## B2 AlNi, +1.5% shear strain between [110] and [001]
r2SCAN meta-GGA results
calculated band gap E$_g$: 0.00 eV
measured: unstrained AlNi (CsCl structure, Pm-3m): band gap 0 eV (metallic, no gap)